Simulation summary

LDA on r²SCAN+rVV10 geometries run on a free-standing (111) film of 5 cation layers cut from polar orthorhombic (Pca21) Hf0.5Zr0.5O2, polar axis c, Hf and Zr in alternate planes, at -1.5% biaxial strain, bare (remark: not checked against measurements; it may have no barrier to the lower form; only metastable) finished: vacuum level step across the film (positive-polarization side minus negative-polarization side) = -1.98 eV
PBEsol on r²SCAN+rVV10 geometries run on free-standing (101) slab of polar orthorhombic (Pca21) ZrO₂ with 8 cation layers, 37 Å² surface cell with 1 O chemisorbed on each side in a peroxide configuration, polar along [001] (remark: not checked against measurements; it may have no barrier to the lower form; only metastable) finished: vacuum level step across the film (positive-polarization side minus negative-polarization side) = -2.64 eV
HSE06 on r²SCAN+rVV10 geometries run on free-standing (001) slab of polar orthorhombic (Pca21) HfO₂ with 6 cation layers, 3 H₂O added per 26 Å² cell on each of the two surfaces, polar c axis, (+) and (−) faces those of the as-cut slab (remark: not checked against measurements; the film left that phase as it relaxed, and what it became depends on the search; some molecules are loosely bound and turn easily; sensitive to the arrangement of H) finished: vacuum level step across the film (positive-polarization side minus negative-polarization side) = 0.89 eV
r²SCAN on r²SCAN+rVV10 geometries run on a free-standing (0001) film of 6 cation layers cut from wurtzite (P63mc) AlN, 2×2 cell, with 1 × (NH2⁻ added on the positive face and H⁺ added on the negative face) per 33 Å² cell (remark: not checked against measurements; unsure, as the film's gap is nearly or fully closed in r2SCAN+rVV10; without spin, though a triplet is lower in r2SCAN+rVV10; it may have no barrier to the lower form; sensitive to the arrangement of H; only metastable) finished: vacuum level step across the film (positive-polarization side minus negative-polarization side) = -3.03 eV